Computed values

crystal & symmetry & theory & calculated direct band gap [eV] \\
\hline
Gd$_4$Sr$_3$O$_9$ & R3, rhombohedral & HSE06 & 4.77 \\